* copper (111) (clean starting surface, added chlorine coverage 4.6 nm⁻²), recoil ejection of CuCl from the surface, kick along the outward normal to the group CuCl as a whole with ligands that it shared with its neighbours, which has 9 Cu-Cu and 2 Cl-Cu bonds to the surface and whose Cu lies 1.82 Å below the highest atom, 0.66 nm² cell at 0 K, one trajectory after a recoil of 5.135 eV: r2SCAN molecular dynamics CuCl displacement along the outward normal at t = 182.85 fs 3.50 Å